Simulation summary

Task: estimate the r²SCAN result for BeHgGe2P4 (space group I-4).
Answer: reciprocal of the direction-averaged inverse hole effective mass 0.214 m_e

Task: estimate the PET-MAD-S 1.6 (machine-learned potential) result for Nb5In3 (space group Cmmm).
Answer: mean atomic volume 19.2 Å^3/atom

Task: estimate the PET-OMat-S (machine-learned potential) result for InAl4As4Sb (space group R3m).
Answer: lowest zone-centre optic mode frequency (negative when imaginary) 35.02 cm-1

Q: What does WC give for SnPb₃S₃Se (space group Pmmm)?
A: The ω_max(Γ) of the simulation cell is 203.6 cm-1.

Q: What does DSH+SOC give for In₃Al₂P₄As (space group Imm2)?
A: The theoretical Eg^dir is 2.033 eV.

Task: estimate the r²SCAN result for Rb2AuCl (space group Fm-3m).
Answer: theoretical Eg^dir 3.920 eV

Q: What does r²SCAN give for ZrPtAg (space group I4mm)?
A: The elastic stiffness coefficient c13 is 105.3 GPa, the elastic stiffness coefficient c33 is 246.0 GPa, the elastic stiffness coefficient c44 is 61.95 GPa and the Poisson's ratio (Hill) is 0.330.

Q: What does r²SCAN give for Ru₃As₇P₅ (space group P1) (+2% uniaxial strain parallel to [010])?
A: The longest P–neighbour distance in the first coordination sphere is 2.446 Å and the mean strain normal to the load axis is -0.487 %.